| crystal | space group | method | result | experiment |
|---|---|---|---|---|
| LaPt2Al3 | Cmcm | r2SCAN | volumetric mass density 8.93 g/cm³; energy relative to competing phases 65 meV/atom; E_coh per atom 5.41 eV per atom; DOS at the Fermi level 0.36 per eV per atom | - |
| MgPdSn | Pnma | PBE | volumetric mass density 6.86 g/cm³; energy relative to competing phases -32 meV/atom; E_coh per atom 3.32 eV per atom; DOS at the Fermi level 0.25 per eV per atom | - |
| CuNbI6 | P2/m | r²SCAN+rVV10 | volumetric mass density 5.32 g/cm³; energy relative to competing phases 31 meV/atom; E_coh per atom 2.87 eV per atom | - |
| YHfNbO6 | P-1 | PBE | volumetric mass density 6.92 g/cm³; E_coh per atom 7.25 eV per atom | - |
| NaGeAsO5 | Pbam | r2SCAN | volumetric mass density 4.96 g/cm³; energy relative to competing phases 103 meV/atom; E_coh per atom 4.36 eV per atom | - |
| Ca2ZnGe | Amm2 | r2SCAN | volumetric mass density 3.54 g/cm³; energy relative to competing phases 66 meV/atom; E_coh per atom 2.91 eV per atom; DOS at the Fermi level 0.42 per eV per atom | - |
| LiSnTe2 | R-3m | r2SCAN | volumetric mass density 5.71 g/cm³; energy relative to competing phases 25 meV/atom; E_coh per atom 2.90 eV per atom; DOS at the Fermi level 0.30 per eV per atom | - |
| CsAsF6 | R-3 | r²SCAN+rVV10 | volumetric mass density 4.16 g/cm³; energy relative to competing phases -294 meV/atom; E_coh per atom 3.85 eV per atom | - |
| FeSn(BO3)2 | R-3 | r²SCAN+U | volumetric mass density 4.92 g/cm³; energy relative to competing phases -24 meV/atom | - |
| K2TaCl6 | Fm-3m | PBE | volumetric mass density 3.02 g/cm³; energy relative to competing phases 28 meV/atom; E_coh per atom 3.70 eV per atom; DOS at the Fermi level 0.80 per eV per atom | K2TaCl6 (phase not stated): density = 3.017 g/cm³ |
| LiMg2Be2B | R-3m | r2SCAN | volumetric mass density 1.58 g/cm³; energy relative to competing phases 67 meV/atom; E_coh per atom 3.14 eV per atom; DOS at the Fermi level 0.19 per eV per atom | - |
| Ni3Sn4 | C2/m | r2SCAN | volumetric mass density 8.71 g/cm³; energy relative to competing phases 7 meV/atom; E_coh per atom 4.03 eV per atom; DOS at the Fermi level 0.39 per eV per atom | density = 8.65 g/cm³ (298 K) |
| CsPd2P2 | Cmcm | r2SCAN | volumetric mass density 5.41 g/cm³; energy relative to competing phases -31 meV/atom; E_coh per atom 3.74 eV per atom; DOS at the Fermi level 0.27 per eV per atom | - |
| MnZnSn | P4/nmm | r2SCAN | volumetric mass density 7.21 g/cm³; energy relative to competing phases 34 meV/atom; E_coh per atom 2.69 eV per atom; DOS at the Fermi level 0.50 per eV per atom | - |
| LuSeF | Pnma | r2SCAN | volumetric mass density 7.46 g/cm³; energy relative to competing phases -1 meV/atom; E_coh per atom 5.70 eV per atom | - |
| NaZn4TlSb4 | I4 | r2SCAN | volumetric mass density 6.27 g/cm³; energy relative to competing phases 49 meV/atom; E_coh per atom 2.05 eV per atom; DOS at the Fermi level 0.50 per eV per atom | - |
| Co3InC | Pm-3m | PBE | volumetric mass density 8.96 g/cm³; energy relative to competing phases 19 meV/atom; E_coh per atom 5.03 eV per atom; DOS at the Fermi level 0.41 per eV per atom | - |
| Cs2CoFeS4 | Imm2 | r²SCAN+rVV10 | volumetric mass density 3.78 g/cm³; E_coh per atom 3.95 eV per atom; DOS at the Fermi level 0.505 per eV per atom | - |
| LiRuO3 | R-3 | r2SCAN | volumetric mass density 4.91 g/cm³; E_coh per atom 4.73 eV per atom | - |
| LiLaP2 | P21/m | r2SCAN | volumetric mass density 4.19 g/cm³; energy relative to competing phases 1 meV/atom; E_coh per atom 4.29 eV per atom | - |
| matlockite-type BaBrF | P4/nmm | r²SCAN+rVV10 | volumetric mass density 5.24 g/cm³; energy relative to competing phases -70 meV/atom; E_coh per atom 5.01 eV per atom | density = 4.96 g/cm³ (tetragonal) |
| PbSe | R3 | r²SCAN+rVV10 | volumetric mass density 6.61 g/cm³; energy relative to competing phases 177 meV/atom; E_coh per atom 3.39 eV per atom | PbSe (Fm-3m): cohesive energy = 523 kJ/mol (heats of formation); PbSe (clausthalite, Fm-3m): density = 8.1 g/cm³ (288 K) |
| KBaLaVO5 | P4/n | r2SCAN | volumetric mass density 5.28 g/cm³; energy relative to competing phases 141 meV/atom; E_coh per atom 5.71 eV per atom | - |
| TiFe2Co | F-43m | r2SCAN | volumetric mass density 7.39 g/cm³; energy relative to competing phases 40 meV/atom; E_coh per atom 4.90 eV per atom; DOS at the Fermi level 0.46 per eV per atom | - |
| Tl3Mo2Br9 | P1 | r²SCAN+rVV10 | volumetric mass density 6.08 g/cm³; energy relative to competing phases -10 meV/atom; E_coh per atom 3.17 eV per atom | - |
| MnFe2ReO6 | R3 | r²SCAN+U | volumetric mass density 6.91 g/cm³ | - |
| CsBSe3 | P21/c | PBE | volumetric mass density 4.05 g/cm³; energy relative to competing phases -4 meV/atom; E_coh per atom 3.55 eV per atom | - |
| KNb3O6 | Immm | r2SCAN | volumetric mass density 5.49 g/cm³; E_coh per atom 6.39 eV per atom; DOS at the Fermi level 0.193 per eV per atom | - |
| Cs2LiInH6 | R-3m | r2SCAN | volumetric mass density 3.92 g/cm³; energy relative to competing phases 37 meV/atom; E_coh per atom 2.15 eV per atom | - |
| BaGa2O4 | Ima2 | r²SCAN+U | volumetric mass density 5.25 g/cm³ | - |
| Na2MgTl6 | P63/mcm | r2SCAN | volumetric mass density 8.50 g/cm³; energy relative to competing phases 39 meV/atom; E_coh per atom 1.87 eV per atom; DOS at the Fermi level 0.36 per eV per atom | - |
| IrTe2 | Pa-3 | r2SCAN | volumetric mass density 10.81 g/cm³; energy relative to competing phases 98 meV/atom; E_coh per atom 4.14 eV per atom; DOS at the Fermi level 0.78 per eV per atom | IrTe2 (P-3m1): density = 10.3 g/cm³ (X-ray density) |